Simulation summary

The (110) surface of tetragonal ordered Sr<sub>0.5</sub>Ca<sub>0.5</sub>O in P4/mmm (17.4 Å thick film) was studied in r²SCAN+D3(BJ)-ATM, where its surface energy equals 0.75 J/m².

A Bi-on-Te substitution (site 4 of 4) in monoclinic Ge<sub>7</sub>S<sub>2</sub>SeTe<sub>4</sub> in Cm (1/12 substitution) was studied in HSE06 hybrid DFT, where its calculated gap between filled and empty levels equals 0.000 eV.

The (11-20) surface of trigonal Zr<sub>3</sub>YC<sub>2</sub>S<sub>2</sub> in P3m1 (8.6 Å thick film) was studied in N12, where its density of states within about 0.2 eV of the Fermi level equals 0.442 states/eV per atom.

Within DFT (PBEsol), hexagonal GaV<sub>4</sub>MgC<sub>2</sub> in P-6m2 is found to have a density of states within about 0.2 eV of the Fermi level of 0.538 states/eV per atom, a shear modulus (Hill average) of 108.9 GPa, a Young's modulus (Hill average) of 263.5 GPa, an elastic constant C11 of 319.2 GPa, an elastic constant C12 of 67.91 GPa and an elastic constant C13 of 81.29 GPa.